Computed values

compound	symmetry	system	method	result
MoSi2-type Ti2Pd	I4/mmm	-	SCAN+rVV10	density of electronic states g(E) within roughly 0.4 eV on either side of the Fermi level 0.681 states/eV per atom
BeGeN₂(100)	#33	12.9 Å film	PBEsol	surface energy γ 2.1 J m-2